With DFT (r2SCAN), we obtain for A15 Ti₃Pt a ρ_calc of 8.75 g/cc, an energy relative to competing phases of -118 meV/atom and a density of states at the Fermi level of 0.73 per eV per atom.